First-principles data

At the r2SCAN level, a Ga atom (bonded to 5 O; 2.61 Å from the defect) at an O vacancy holding two H (charge +2; as one H on metal and a hydroxyl; the missing O was bonded to 2 In, 1 Ga and 1 Zn; nearest metals Ga at 2.0 Å, In at 2.2 Å, Zn at 2.5 Å, In at 2.5 Å and Zn at 3.2 Å) in amorphous InGaZnO4 (remark: such values missed their lab check; a learned potential made the glass) shows a ⁷¹Ga quadrupolar coupling constant C_Q of 16.0 MHz and an asymmetry parameter of the nuclear quadrupole interaction of 0.82.
At the RPBE ΔSCF on r2SCAN+rVV10 geometries level, a C atom (in C4H10AlO; bonded to 3 H and C; 2.8 Å above the adsorbate-free surface's top heavy atom) of reacted AlMe2(OiPr) (split into C4H10AlO (on Mo) and CH3 (on Mo)) on clean (110) surface of molybdenum (coverage 0.89 per nm²) (remark: not checked against measurements; other products may be lower) shows a core-level C 1s binding-energy shift (relative to C bonded to 3 H and C in gaseous AlMe2(OiPr), after adding the adsorbate-free surface's work function) of -1.05 eV.
At the transition-state theory on rev-vdW-DF2//r2SCAN+rVV10 level, RuO4 adsorbed on a full inhibitor layer of trimethoxy(phenyl)silane (bound by SiPh(OMe)3 + H* → SiC8H11O2* + CH4O; 2.1 per nm²), less one molecule per cell, on OH-terminated amorphous SiO2 (4.1 OH nm⁻²) (1.45 nm² cell, gas at 10 Pa) (remark: not checked against measurements; one patch of a glass that a learned potential made; the reference layer relaxed to a lower form; the slab has a lower form; with estimated vibrations) shows a lg θeq for molecular adsorption at 250 °C, with no reactions considered of -7.7.
According to transition-state theory on optB88-vdW//r2SCAN+rVV10 (no better than guessing on published processes), the initial uptake of tetrakis(dimethylamido)hafnium after the inhibitor acetylacetone (enol) (100 Pa; a full layer wherever it stays) on clean (110) surface of tungsten in comparison with amorphous TiO2 bearing 4.1 OH per square nanometer (precursor at 10 Pa) (remark: r2SCAN+rVV10 missed its lab check on sticking probabilities; first steps on ideal surfaces, not a film's selectivity; one patch of a glass that a learned potential made; this approach missed its lab check on selectivity; uptake on W(110) may be too high) has a log10 of the uptake rate ratio of W(110) to TiO2 at 150 °C of -17.4.